DFT results

Ga3Ge (#225)
functional: G₀W₀@r2SCAN
inelastic lifetime τ of 2 eV electrons in the G0W0 approximation: 11.4 fs
λ_IMFP of electrons at an energy of 2 eV (G0W0): 19.1 nm
λ_IMFP of electrons at an energy of 5 eV (G0W0): 3.25 nm
quasihole lifetime at 2 eV from one-shot GW: 10.5 fs
hot-hole inelastic mean free path λh at 2 eV from one-shot GW: 14.3 nm

LiSn4Se5 (I4/m)
functional: G₀W₀@r2SCAN
inelastic lifetime τ of 2 eV electrons in the G0W0 approximation: 12.4 fs
λ_IMFP of electrons at an energy of 2 eV (G0W0): 6.3 nm
λ_IMFP of electrons at an energy of 5 eV (G0W0): 1.31 nm
quasihole lifetime at 2 eV from one-shot GW: 6.8 fs
hot-hole inelastic mean free path λh at 2 eV from one-shot GW: 2.7 nm

SnRh4Sb (#31), start: r²SCAN
functional: G₀W₀@r2SCAN
inelastic lifetime τ of 2 eV electrons in the G0W0 approximation: 6.4 fs
λ_IMFP of electrons at an energy of 2 eV (G0W0): 2.99 nm
quasihole lifetime at 2 eV from one-shot GW: 2.8 fs
hot-hole inelastic mean free path λh at 2 eV from one-shot GW: 0.4 nm
λ_IMFP of electrons at an energy of 5 eV (G0W0): 1.3 nm

Pd6Au3In (P21/m)
functional: G₀W₀@r2SCAN
inelastic lifetime τ of 2 eV electrons in the G0W0 approximation: 9.9 fs
λ_IMFP of electrons at an energy of 2 eV (G0W0): 9.3 nm
λ_IMFP of electrons at an energy of 5 eV (G0W0): 2.11 nm
quasihole lifetime at 2 eV from one-shot GW: 2.5 fs
hot-hole inelastic mean free path λh at 2 eV from one-shot GW: 0.4 nm

V3Zn (Cmmm)
functional: G₀W₀@r2SCAN
inelastic lifetime τ of 2 eV electrons in the G0W0 approximation: 5.8 fs
λ_IMFP of electrons at an energy of 2 eV (G0W0): 1.5 nm
λ_IMFP of electrons at an energy of 5 eV (G0W0): 0.7 nm
quasihole lifetime at 2 eV from one-shot GW: 3.1 fs
hot-hole inelastic mean free path λh at 2 eV from one-shot GW: 0.8 nm

TaSi2 (I4/mmm)
functional: G₀W₀@r2SCAN
inelastic lifetime τ of 2 eV electrons in the G0W0 approximation: 17.1 fs
λ_IMFP of electrons at an energy of 2 eV (G0W0): 13.4 nm
λ_IMFP of electrons at an energy of 5 eV (G0W0): 2.5 nm
quasihole lifetime at 2 eV from one-shot GW: 8.9 fs
hot-hole inelastic mean free path λh at 2 eV from one-shot GW: 5.2 nm

Mg2PdIn (F-43m)
functional: G₀W₀@r2SCAN
inelastic lifetime τ of 2 eV electrons in the G0W0 approximation: 17.6 fs
λ_IMFP of electrons at an energy of 2 eV (G0W0): 17.0 nm
λ_IMFP of electrons at an energy of 5 eV (G0W0): 3.12 nm
quasihole lifetime at 2 eV from one-shot GW: 11.6 fs
hot-hole inelastic mean free path λh at 2 eV from one-shot GW: 7.6 nm

Al2Au3Cu4 (#2)
functional: G₀W₀@r2SCAN
inelastic lifetime τ of 2 eV electrons in the G0W0 approximation: 17.9 fs
λ_IMFP of electrons at an energy of 2 eV (G0W0): 14.8 nm
λ_IMFP of electrons at an energy of 5 eV (G0W0): 3.5 nm
quasihole lifetime at 2 eV from one-shot GW: 20.3 fs
hot-hole inelastic mean free path λh at 2 eV from one-shot GW: 4.3 nm